[r2SCAN+rVV10] Bi9Te (space group R3m, no. 160): width of the hyperbolic range of photon energy = 0.00 eV, chroma C* = 1, lightness L* = 94, redness a* = 0.00, yellowness b* = 1, least plasma energy over polarisations = 3.47 eV